DFT results

Crystal, Space group, Functional, Mass density [g/cm3], Mean nearest-neighbor separation [Å], a-axis length [Å], Unit-cell parameter b [Å], Length of lattice vector c [Å], Conventional unit-cell parameter β [deg]
Sr2CaBr6, C2/m, HSE06+D3, 3.701, 2.971, 17.50, 4.538, 7.853, 91.51
Ta5Au7, No. 12, r2SCAN, 18.27, 2.858, 9.172, 4.112, 11.64, 109.0